DFT results

Q: What does PBEsol on r2SCAN+rVV10 geometries give for a substrate-free ZrO$_{2}$ film with a thickness of 6 cation layers, cut parallel to the (010) plane of the polar Pca21 crystal (polar axis c, with 2 × (O replaced by 2 F) on each face per 27 Å² cell) (remark: not checked against measurements; the bare film is only metastable; it may have no barrier to the lower form; only metastable)?
A: The energy change from the bare film (per O replaced by 2 F, taking up HF and giving off H2O, negative if favorable) is -2.216 eV.

Q: What does DD-PBE0 on HSE06 geometries give for a defect pair of substitutional N on the O site and substitutional Zr on the Al site in α-aluminum(III) oxide (charge +1, spin 1/2, about C1 symmetry, nucleus: Zr with 5 O at 1.97 to 2.17 Å and 1 N at 2.18 Å, part of the defect, 2.18 Å from the atom with the most spin) (remark: the isotropic part lacks core polarization)?
A: The axial ⁹¹Zr hyperfine coupling b (A∥ = a + 2b) is -11.2 MHz.

Q: What does rev-vdW-DF2 give for an ordered monolayer of the phosphonic acid C12H27O3P (R-PO(OH)2 → RPO3H* + ½ H2, R = dodecyl) on pristine Ta-terminated θ-TaN (0001) surface (4.48 molecules per nm², 1 per cell) (remark: this kind of calculation missed its lab check; such tilts were far too large)?
A: The tilt of the tails from the surface normal is 39 degrees.

Task: estimate the r2SCAN+rVV10 result for a parallel bilayer of MgCl2 on PtSe2 with its upper layer shifted 5/6 of the cell's long diagonal from AbC CaB stacking (sites lettered from the bottom, anions in capitals, strained to a common lattice, AbC AbC is at 1/3) (remark: not checked against measurements).
Answer: energy relative to AbC AbC stacking 32.45 meV per unit cell, interlayer spacing between the facing atomic planes 3.564 Å and electrostatic potential step (vacuum above minus below) 103.9 mV

Task: estimate the DFT-r2SCAN result for an In atom (bonded to 6 O; 3.58 Å from the defect) at an O vacancy (charge +2; the missing O was bonded to 4 In; nearest metals In at 1.8 Å, In at 2.4 Å, In at 2.9 Å, In at 3.0 Å and Zn at 3.2 Å) in a-In-Zn-O (cation ratio In:Zn = 5:1) (remark: not checked against measurements; a learned potential made the glass; without the cell's charged background, about 0.2 eV higher per unit of positive charge; with the core hole its sign may differ).
Answer: initial-state In 1s binding-energy shift (relative to its element's mean in the defect-free film) 0.06 eV and initial-state In 1s binding-energy shift (relative to the same atom without the defect) -0.15 eV

Q: What does ωB97X-D3(BJ) give for the transition state of the gas-phase reaction Ru(C2H5)Cp(CO)2 + Si(OH)3(Si(OH)3) → Ru(Si(OH)3)(C2H5)(CO)2 + Si(OH)3(cyclo[CHCHCHCHCH]) (singlet path, step 2 of 2; second reactant: a molecular model of an oxygen vacancy, which is an Si-Si bond; surface modeled: silica)?
A: The magnitude of the imaginary frequency is 120 cm-1, the Ru-Si distance (additional bond between the two reactants) is 2.74 Å, the Ru-Si Mayer bond order (additional bond between the two reactants) is 0.31 and the total Hirshfeld charge on the first reactant's atoms is 0.16 e.

Task: estimate the HSE06 on r2SCAN geometries result for an O atom (neighbours Zn at 1.83 Å (which has 3 O), Zn at 1.97 Å (5 O), In at 2.04 Å (4 O); 2.59 Å from the defect) at an O vacancy (charge +2; the missing O was bonded to 1 In and 3 Zn; nearest metals Zn at 1.9 Å, Zn at 2.3 Å, Zn at 2.4 Å, In at 2.5 Å and In at 3.3 Å) in amorphous In-Zn oxide (In:Zn = 2:1) (remark: such values missed their lab check; a learned potential made the glass).
Answer: quadrupole coupling C_Q of ¹⁷O 5.77 MHz and field-gradient asymmetry η 0.56

Q: What does ωB97M(2) with measured sublimation enthalpies and rev-vdW-DF2's formation energy of the solid give for the reaction 3 Al(C2H5)3(g) + Ni(CH2CHCH2)2(g) → NiAl(s) + 2 Al(CH2CHCH2)(C2H5)2(g) + 5 C2H4(g) + 5/2 H2(g) (remark: the same calculation in ωB97M-V missed its lab check)?
A: The reaction enthalpy at 298 K is 3.18 eV.

Task: estimate the DFT-r2SCAN result for an H atom (neighbours In at 1.76 Å (which has 4 O); nearest O at 2.73 and 2.87 Å) at an O vacancy holding one H (charge -1; as H on metal; the missing O was bonded to 1 In, 1 Ga and 2 Zn; nearest metals Ga at 1.7 Å, Zn at 1.9 Å, Zn at 1.9 Å, In at 2.6 Å and Ga at 3.2 Å) in amorphous In-Ga-Zn oxide (In:Ga:Zn = 4:2:3) (remark: such values missed their lab check, which had only other elements; a learned potential made the glass; metals trap two of the electrons, and in HSE06 such forms are almost never as stable as charge +1).
Answer: quadrupole coupling C_Q of ²H 0.058 MHz and field-gradient asymmetry η 0.12

Q: What does DFT-PBEsol give for P21/c ZrO$_{2}$ with 3.12% of the cations replaced by Ca and 3.12% by W (stress-free, one quasi-random Zr30CaWO64 cell) (remark: not checked against measurements)?
A: The energy relative to the polar Pca21 phase is -47.4 meV per formula unit.

Q: What does DFT-HSE06 give for a defect pair of substitutional B on the Mg site and substitutional Na on the Mg site in MgO (magnesium monoxide) (charge -1, spin 1/2, about Cs symmetry, nucleus: O with 5 Mg at 1.95 to 2.05 Å, 2.75 Å from the atom with the most spin, mean of 2 alike)?
A: The net p spin on the atom (in its PAW sphere) is 0.021 electrons.

Q: What does rev-vdW-DF2 give for the reaction Cu(hfac)(cod)* → Cu(cyclo[CCH2CH2CHCHCH2CH2CH])(hfac)* + H* on Al-terminated θ-CuAl2(001) precovered with 21.9 Cu per nm² (1.83 nm² cell, cod: 1,5-cyclooctadiene, hfac: hexafluoroacetylacetonate) (remark: this method missed its lab check on clean surfaces' barriers; the surface itself rearranges; counts from the reactant's rearranged layer; the layer is metastable)?
A: The energy of the transition state relative to the gas-phase reactant is -1.18 eV.